monoclinic Sn3GeO4 in P2/c | PBEsol | average distance from the O site to its 6 nearest neighbors: 2.418 Å
monoclinic Ba4PtOI2 in P2/m | r2SCAN | average distance from the O site to its 6 nearest neighbors: 2.902 Å
Sr5O4Se in C2/m | HSE06 | average distance from the O site to its 6 nearest neighbors: 2.671 Å